According to r2SCAN, Cu3Au-type TiPt₃ (+2% [111] uniaxial strain, lateral dimensions fixed) has a mean density of states in a window of roughly ±0.2 eV centred on EF of 0.367 states/eV per atom, a mean Fermi velocity ⟨vF⟩ of 2.710 10⁵ m/s, a strain energy of 8.047 meV/atom and a uniaxial tensile stress (negative in compression) of 8.310 GPa.
According to optB88-vdW, cubic CoCuAl₂ [Fm-3m] (same cell size and shape as IrCuAl₂) has a mean density of states in a window of roughly ±0.2 eV centred on EF of 0.595 states/eV per atom, a mean Fermi velocity ⟨vF⟩ of 5.074 10⁵ m/s and a largest single-site spin moment (m_max) of 0.000 Bohr magnetons.
At the mTASK level, monoclinic InGaBAlSb₄ [Pm] shows a mean density of states in a window of roughly ±0.2 eV centred on EF of 0.015 states/eV per atom.
At the LDA level, 1T-MnSe2 [P-3m1] (+0.75% biaxial strain in the (0001) plane) shows a mean density of states in a window of roughly ±0.2 eV centred on EF of 0.673 states/eV per atom, a mean Fermi velocity ⟨vF⟩ of 2.385 10⁵ m/s, a degree of spin polarisation around EF of -41.17 % and a largest single-site spin moment (m_max) of 2.815 Bohr magnetons. Experimentally, unstrained MnSe2 (cubic, Pa-3) has an ordered moment of 5 μB (for Mn, 4.2 K).
According to MS1, orthorhombic Hf₂CSi [Pmn2₁] has a mean density of states in a window of roughly ±0.2 eV centred on EF of 0.409 states/eV per atom.
At the HSE06 level, cubic TiGe [P2₁3] shows a mean density of states in a window of roughly ±0.2 eV centred on EF of 0.654 states/eV per atom.
At the LDA (VWN) level, tetragonal PdCu₄ [I4/m] shows a mean density of states in a window of roughly ±0.2 eV centred on EF of 0.326 states/eV per atom.
At the MS-PBEl level, B19′ NiTi (sheared by +3.6% between the [100] and [010] axes) shows a mean density of states in a window of roughly ±0.2 eV centred on EF of 0.573 states/eV per atom, a mean Fermi velocity ⟨vF⟩ of 2.552 10⁵ m/s, a strain energy of 5.588 meV/atom and a τ_shear of 3.614 GPa.
According to v2-sregTM, Pt3ZnGa2 [P4/mmm] has a mean density of states in a window of roughly ±0.2 eV centred on EF of 0.301 states/eV per atom.
According to optB88-vdW, trigonal Zr₆C₂O [P-31m] has a mean density of states in a window of roughly ±0.2 eV centred on EF of 0.950 states/eV per atom.
At the r2SCAN level, AgPt2Zn2Ga2 [R-3m] shows a mean density of states in a window of roughly ±0.2 eV centred on EF of 0.266 states/eV per atom.
According to r2SCAN, tetragonal TaAl₂ [P4/nmm] has a mean density of states in a window of roughly ±0.2 eV centred on EF of 0.735 states/eV per atom, an isotropically averaged Drude plasma energy of 4.969 eV, a free-carrier plasma energy in the ab plane of 5.393 eV, an ωp ∥ c of 3.989 eV, a ρ0λ averaged over transport directions of 9.797 10⁻¹⁶ Ω m² and a (ρλ)_ab of 8.283 10⁻¹⁶ Ω m².
At the OFR2 level, Sn2Si2Ge [R3m] shows a mean density of states in a window of roughly ±0.2 eV centred on EF of 0.029 states/eV per atom.
At the r2SCAN level, TaTiSi [P-62m] shows a mean density of states in a window of roughly ±0.2 eV centred on EF of 0.764 states/eV per atom.
At the SCAN level, cubic W₃Ag [Pm-3m] shows a mean density of states in a window of roughly ±0.2 eV centred on EF of 0.484 states/eV per atom and a mean Fermi velocity ⟨vF⟩ of 7.091 10⁵ m/s.
According to HSE12, tetragonal Sr₂CaAl₃ [P4/mmm] has a mean density of states in a window of roughly ±0.2 eV centred on EF of 0.437 states/eV per atom.
According to HSE03, Ta3InC [Cmcm] has a mean density of states in a window of roughly ±0.2 eV centred on EF of 0.304 states/eV per atom.
At the HSE06+D3(BJ) level, trigonal As₅P₃ [P3m1] (+1% [11-20] uniaxial strain) shows a mean density of states in a window of roughly ±0.2 eV centred on EF of 0.124 states/eV per atom, a strain energy of 0.933 meV/atom and a uniaxial tensile stress (negative in compression) of 1.421 GPa.
At the PBEsol level, tetragonal Cr₂Mn₃Al [P4/mmm] (+3% biaxial (001) strain at constant perpendicular cell length) shows a mean density of states in a window of roughly ±0.2 eV centred on EF of 0.768 states/eV per atom, a strain energy of 36.27 meV/atom and an average in-plane normal stress (+ tensile, − compressive) of 16.22 GPa.
At the PBEsol level, cubic Ti₄N [Pm-3m] shows a mean density of states in a window of roughly ±0.2 eV centred on EF of 0.937 states/eV per atom, a GH of 89.99 GPa, a Young's modulus (Voigt–Reuss–Hill average) of 229.4 GPa, a C11 of 281.1 GPa, a C12 of 114.0 GPa and a C44 of 94.58 GPa.
At the r2SCAN-L level, hexagonal TaCuSn [P6₃/mmc] shows a mean density of states in a window of roughly ±0.2 eV centred on EF of 0.849 states/eV per atom.
According to PBEsol+SOC, hexagonal VS₂ [P6₃mc] has a mean density of states in a window of roughly ±0.2 eV centred on EF of 0.611 states/eV per atom, a largest single-site spin moment (m_max) of 0.521 Bohr magnetons and a maximum absolute local orbital moment of 0.006 Bohr magnetons.
At the MS0 level, monoclinic Ga₂B₂N₂SbAs [Cm] shows a mean density of states in a window of roughly ±0.2 eV centred on EF of 0.068 states/eV per atom.
At the PBEsol level, SrAu4P2 [R-3m] shows a mean density of states in a window of roughly ±0.2 eV centred on EF of 0.223 states/eV per atom, a GH of 16.32 GPa, a Young's modulus (Voigt–Reuss–Hill average) of 46.15 GPa, a C11 of 140.2 GPa, a C12 of 109.2 GPa and a C13 of 56.90 GPa.